DFT results

At the r²SCAN with HSE06 band edges level, a W_Bi center in Bi2W2O9 in Pbcn (under the most favorable growth conditions for the defect) (remark: further charges may be stable) shows a formation energy with Fermi level in mid gap of -0.40 eV. According to r²SCAN+rVV10, tantalum(110) on top of potassium bromide (001) has a spacing of 3.04 Å.